Simulation summary

WAl5 (space group #182), 600 K by r2SCAN meta-GGA (remark: metallic, and in good metals electrons carry most of the heat; by r2SCAN, their part is 68 W/(m K) at 300 K; the lattice part leaves out scattering by electrons, so may be too high) -> phonon thermal conductivity along the a axis 4.4 W/m·K, lattice thermal conductivity along [010] 4.4 W/m·K, lattice thermal conductivity along [001] 5.7 W/m·K